Computed values

formula	space group	case	theory	remark	result
PdCuSn8	C222	on the lattice of PdAuSn8	PBEsol	-	mean nearest-neighbour distance 2.788 Å; average of the 8 shortest interatomic distances from the Cu site 2.791 Å
Na2KTlF6	Fm-3m	-	MS2	-	electron band mass 0.65 m_0
Rb4Co3ZnF12	Cmmm	-	PBE+U	-	lattice parameter a 8.274 Å; b-axis lattice constant 16.52 Å; c-axis lattice parameter 4.277 Å
Ni3Pd	Pmmn	spins ferromagnetic	r²SCAN	doubtful: it includes the strain energy of another functional's geometry	E_form 0.07 eV per atom
TiMoCo6	P-6m2	-	MACE-MPA-0 (machine-learned potential)	-	E_form -0.14 eV per atom
TaVO4	Cmmm	on the lattice of TaNbO4	PBE	-	calculated bandgap 0.00 eV
Fe2Co	R32	-	WC	-	mean density of states in a window of roughly ±0.2 eV centred on EF 1.391 states/eV per atom
Cs2Ni3P2I2	Fmm2	-	PBEsol	-	electron band mass 0.77 m_0